GaMg6Sb (Pmm2, orthorhombic), Si_Sb center, site fraction 1/4 by r2SCAN+D3(BJ) => density of states N(E) averaged over approximately E_F ± 0.4 eV 0.404 states/eV per atom
TaWN2 (P3m1), neutral N vacancy (next to 4 W), under +0.8% of biaxial strain in the (0001) plane, 32-atom cell by PW91 => density of states N(E) averaged over approximately E_F ± 0.4 eV 0.419 states/eV per atom
Cu2Sb (P4/nmm, tetragonal), Mg_Cu center (12-fold site), site fraction 1/16 by LDA => density of states N(E) averaged over approximately E_F ± 0.4 eV 0.292 states/eV per atom
NbScSi4 (I4/mmm, tetragonal), W_Nb center, site fraction 1/4 by PBE => density of states N(E) averaged over approximately E_F ± 0.4 eV 0.545 states/eV per atom
Hf3NbC4 (R-3m) by AM05 => density of states N(E) averaged over approximately E_F ± 0.4 eV 0.231 states/eV per atom
ordered SnSi1.5Ge1.5C (P1, triclinic), Ga_Sn center (site 1 of 2), site fraction 1/6 by PBE => density of states N(E) averaged over approximately E_F ± 0.4 eV 0.114 states/eV per atom
TaMoS4 (P-3m1), Re substituting for Ta, 1 in 6 by LDA => density of states N(E) averaged over approximately E_F ± 0.4 eV 0.254 states/eV per atom
TaNbN2 (P-6m2) by PBEsol => density of states N(E) averaged over approximately E_F ± 0.4 eV 0.095 states/eV per atom